Crystal, Space group, Case, Theory, Theoretical VBM–CBM gap [eV]
Bi4TeSeS, R3m, 1 + 1 superlattice, mTASK, 0.0
Al2HgNi3, P4/mmm, -, v2-sregTM, 0.0